At the r2SCAN+rVV10 level, SnMoS2Se2 (Pm) (at 4 GPa) shows a maximum distance from S to its first-shell neighbors of 2.394 angstrom and a relative change in volume ΔV/V0 of -8.978 %.

According to r2SCAN+D3(BJ), C6H4Br2O2S (Pc) (+2% biaxial strain in the (001) plane) has a maximum distance from S to its first-shell neighbors of 1.724 angstrom and a (001) out-of-plane strain of -0.805 %.